DFT results

1. COH* dissociation into OH* and C* on the Si-terminated CoSi₂(111) surface: harmonic transition-state theory on rev-vdW-DF2 (remark: this method missed its lab check on barriers) log10 k_fwd (s⁻¹) at 200 °C 3.0, log10 k_fwd (s⁻¹) at 300 °C 4.7, log10 k_fwd (s⁻¹) at 400 °C 5.9